| Formula | Case | Functional | Remark | Result |
|---|---|---|---|---|
| O vacancy with 2 added H atoms near the amorphous Al₂O₃/amorphous InGaZn₄O₇ interface | 6.4 angstroms inside the InGaZn₄O₇ (amorphous) from interface 1 | hybrid DFT (HSE06) | one site in one model; a metastable level; the glass itself may hold the carrier; this method missed its lab check | thermodynamic charge-state transition energy (+1/0) measured from the valence band top of amorphous InGaZn₄O₇ 1.85 eV |
| O vacancy with added N near the amorphous HfO₂/amorphous InGaZn₄O₇ interface | 1.8 angstroms inside the InGaZn₄O₇ (amorphous) from interface 1 | hybrid DFT (HSE06) | one site in one model; the glass itself may hold the carrier; includes a wider rearrangement of the stack; this method missed its lab check | thermodynamic charge-state transition energy (+4/+3) measured from the valence band top of amorphous InGaZn₄O₇ 1.61 eV; thermodynamic charge-state transition energy (+3/-1) measured from the valence band top of amorphous InGaZn₄O₇ 2.22 eV |